Computed values

compound & functional & remark & segregation energy from its most stable site in bulk Al (negative if bound) [eV] \\
\hline
Ti diffusion along the Σ5(310)[001] STGB in fcc Al & RPBE & the same calculation in r2SCAN missed its lab check & -0.06 \\